Computed values

Q: What does DFT (PBEsol) give for the band of the bend of CH bonded to two C and Hf (the 3rd highest in wavenumber of 4 such; 6 modes per cell) at the reacting site after the step O-H* + Hf(MeCp)2Me(OMe) → O-Hf(MeCp)2Me* + MeOH on alpha-cristobalite SiO2 (101) surface carrying 4.9 × 10¹⁴ single silanols/cm² (1.6 nm² surface cell) (remark: not checked against measurements; the product may have lower forms)?
A: The infrared intensity (per cell, field normal to the surface) is 25 km/mol.